Calculated properties

r²SCAN+rVV10 gives the (110) surface of CdZnSn2As4 [I-4] (ending in ZnSnAs2 over As, from the bulk band edges) an ionization energy of 5.11 eV.